{"compound": "Y₃Ni₄Sn₄", "space_group": "#71", "method": "DFT-r2SCAN", "E_form [eV per atom]": -0.53}
{"compound": "C₁₈H₁₆Cl₂N₂O₁₀", "space_group": "#2", "method": "r2SCAN+rVV10", "single-crystal elastic constant C44 [GPa]": 12.0, "single-crystal elastic constant C55 [GPa]": 6.0, "single-crystal elastic constant C66 [GPa]": 3.7, "single-crystal elastic constant C14 [GPa]": 0.5, "single-crystal elastic constant C15 [GPa]": -1.4, "single-crystal elastic constant C16 [GPa]": 0.0}
{"compound": "Ba₃Pd₇B₂", "space_group": "#166", "method": "DFT-r2SCAN", "average Bader volume per Ba atom [Å3]": 23.3, "average Bader volume per Pd atom [Å3]": 19.9, "average Bader volume per B atom [Å3]": 7.8}
{"compound": "BaCa(CO3)2", "space_group": "P21/m", "method": "GW (G0W0@r2SCAN)", "computed electronic band gap [eV]": 8.29}
{"compound": "Ca₂Cu₃GaGe₄", "space_group": "#115", "method": "DFT-r2SCAN", "bulk modulus [GPa]": 84}
{"compound": "Ca₆Co(CN₂)₂N₃", "space_group": "#18", "method": "DFT-r2SCAN", "hole effective mass along the c axis [m_0]": 0.75}
{"compound": "BaLaCuTeSe2", "space_group": "Cmcm", "method": "r2SCAN+rVV10", "electron DOS mass mde [m_0]": 0.76, "conduction-band effective DOS at 300 K [per cm³]": 1.7e+19, "energy separation between the two lowest conduction bands [eV]": 0.34, "hole mass [m_0]": 0.72, "valence-band density-of-states effective mass [m_0]": 0.99, "NV (300 K) [per cm³]": 2.5e+19}
{"compound": "Ba₃Ir₂Ga₃", "space_group": "#63", "method": "DFT-r2SCAN", "N(EF) [per eV per atom]": 0.58}